Simulation summary

compound & space group & case & functional & calculated band-gap energy [eV] \\
\hline
InSiTe$_3$ & P$\bar{3}$1m, #162 & +0.8% biaxial strain in the (0001) plane & TASK & 1.12 \\